formula  symmetry  system  theory  remark  result
alpha-Al2O3  -  Ni_Al, total magnetic moment 2 μB for q = -1 and 1 μB for q = -2  HSE  -  transition level above valence band (-1/-2) 7.07 eV; transition level below conduction band (-1/-2) 1.05 eV
monoclinic (P21/c) ZrO2 with La on 3.12% and Sc on 3.12% of cation sites and compensating vacancies on 1.56% of O sites  -  unstressed, disorder represented by a single Zr30LaScO63 quasirandom cell  DFT-LDA  not checked against measurements  shortest edge of the pseudocubic cell 5.096 Å; middle edge of the pseudocubic cell 5.191 Å; longest edge of the pseudocubic cell 5.249 Å
m-HfO2  -  Lu_Hf-Sn_Hf, charge 0, spin 1/2, about C1 symmetry, nucleus: Hf with 7 O at 2.03 to 2.21 Å, 2.21 Å from the atom with the most spin  r2SCAN on HSE06 geometries  the isotropic part lacks core polarization  isotropic ¹⁷⁷Hf hyperfine coupling a -10.1 MHz; axial ¹⁷⁷Hf hyperfine coupling b (A∥ = a + 2b) -0.47 MHz
zircon-type HfSiO4  -  F_O-F_O, spin-1/2 center with charge +1 and roughly C2 symmetry  HSE  this charge is never the stable one  net spin on all the F atoms 0.22 electrons; net spin on all the Hf atoms 0.01 electrons; net spin on all the O atoms 0.19 electrons; net spin on all the Si atoms 0.57 electrons
cubic Y2O3  -  Ge_Y-Ge_Y, charge +2, on the Y site with 6 O at 2.25 to 2.33 Å, atom: O with 1 Ge at 1.82 Å and 3 Y at 2.44 to 2.58 Å, 1.8 Å from the defect  HSE06 ΔSCF on r2SCAN geometries  such values missed their lab check  core-level O 1s binding-energy shift (relative to the perfect crystal) 1.53 eV
amorphous SiO2 between Mo(110) electrodes with 1.8 more O per nm²  -  O atom (bonded to 1 B at 1.39 Å, 1 Si at 1.64 Å and 1 Mo at 2.38 Å; bonded to the added B; 2.3 Å into the amorphous SiO2 from the electrode's outer plane) at interstitial B (1.7 Å into the amorphous SiO2 from the electrode's outer plane) in a stack  r2SCAN ΔSCF  atoms' shifts narrowly missed their lab check; one small model of the interface; the stack has a lower, rebuilt form; includes a wider rearrangement of the stack; the oxide's binding energies are probably too high  core-level O 1s binding energy (from the Fermi level, calibrated to one measured line) 532.47 eV
HfB2  P6/mmm  Si on Hf's site, rich limits set by the pure elements or spontaneous vacancies, ignoring other compounds  PBEsol on r2SCAN geometries  not checked against measurements; may not be converged with the cell's size  solution energy (Hf-rich, Si from bulk Si) 6.10 eV; solution energy (B-rich, Si from bulk Si) 2.86 eV
gaseous SeCl(NCO)  -  name: chloro(isocyanato)selenium  binary-encounter-Bethe (BEB) theory on Hartree-Fock orbitals with an ωB97M-V threshold  this method missed its lab check  peak total electron-impact ionization cross section 10.5 Å²